Calculated properties

Q: What does r2SCAN give for KBe2(BO3)F2 (R32) (remark: signs depend on the cell's orientation)?
A: The piezoelectric charge coefficient d11 is -0.2 pC/N and the piezoelectric charge coefficient d14 is 1.5 pC/N.

Task: estimate the r²SCAN+rVV10 and r²SCAN result for digallium tritelluride (Ga₂Te₃) (No. 109) (remark: signs depend on the cell's orientation).
Answer: piezoelectric charge coefficient d15 -4.9 pC/N, piezoelectric charge coefficient d31 -1.3 pC/N and piezoelectric charge coefficient d33 0.8 pC/N

Q: What does r²SCAN+rVV10 and r²SCAN give for ZnHgTe₂ (No. 8) (remark: signs depend on the cell's orientation)?
A: The piezoelectric charge coefficient d11 is 1.4 pC/N, the piezoelectric charge coefficient d12 is -1.1 pC/N, the piezoelectric charge coefficient d13 is -0.3 pC/N, the piezoelectric charge coefficient d15 is 2.0 pC/N, the piezoelectric charge coefficient d24 is -1.1 pC/N and the piezoelectric charge coefficient d26 is -0.8 pC/N.

Task: estimate the r2SCAN result for GaCdAsS (No. 160) (remark: signs depend on the cell's orientation).
Answer: piezoelectric charge coefficient d15 1.5 pC/N, piezoelectric charge coefficient d22 -0.1 pC/N, piezoelectric charge coefficient d31 0.7 pC/N and piezoelectric charge coefficient d33 -1.4 pC/N